DFT results

lithium (110) on top of iron carbide (010), lattice match 2
functional: r2SCAN+rVV10
interfacial work of separation: 1.98 J m-2
shortest distance across the interface: 2.15 Å
contact potential V_c: -0.917 eV

scandium monosulfide (100) on top of α-W (110)
functional: r2SCAN+rVV10
interfacial work of separation: 2.34 J m-2
shortest distance across the interface: 2.51 Å
contact potential V_c: -2.28 eV